Calculated properties

VWIrRh5 (space group Amm2) was studied in PBEsol, where its ΔE_f equals -0.4 eV per atom. Within r2SCAN, Be2Hf (space group P6/mmm) is found to have a ΔE_f of -0.2 eV per atom. Within PET-OMAD-S (machine-learned potential), Sc2Pd4ZnIn (space group R-3m) is found to have a ΔE_f of -0.8 eV per atom. Within PBEsol, NiGaO3 (space group R-3) is found to have a ΔE_f of -1.3 eV per atom. Within r2SCAN, CoIn5 (space group I4/mcm) (remark: doubtful: it includes the strain energy of another functional's geometry) is found to have a ΔE_f of 0.0 eV per atom. Within PBEsol, CaMg2Cu4 (space group I4/mcm) is found to have a ΔE_f of -0.1 eV per atom. Within N12, Ti4Ir2Co4NiPtAl4 (space group I-42m) is found to have a ΔE_f of -0.8 eV per atom. Within PBEsol+D3(BJ), CuHg2GaTe2S2 (space group C2) (remark: doubtful: it includes the strain energy of another functional's geometry) is found to have a ΔE_f of -0.3 eV per atom. Within r2SCAN, BaCa3Sn2Sb4 (space group C2) (remark: doubtful: it includes the strain energy of another functional's geometry) is found to have a ΔE_f of -0.8 eV per atom. Hg2SiGeO6 (space group R-3) was studied in TM, where its ΔE_f equals -1.4 eV per atom. Within r2SCAN, Ag2Cu2In (space group R-3m) is found to have a ΔE_f of 0.2 eV per atom. Within optB88-vdW, tetragonal YNbO4 (space group I41/a) is found to have a ΔE_f of -3.6 eV per atom.